First-principles data

With r²SCAN+rVV10, we obtain for C12H8FeMoN2O4 (space group P21/m) a number of 2p electrons per nitrogen atom in filled states of 3.3, a DOS-weighted average of E − E_VBM over occupied N 2p states of -6.17 eV, a number of 1s electrons per hydrogen atom in filled states of 0.6, a DOS-weighted average of E − E_VBM over occupied H 1s states of -7.49 eV, a number of 3d electrons per iron atom in filled states of 6.0 and a DOS-weighted average of E − E_VBM over occupied Fe 3d states of -3.91 eV.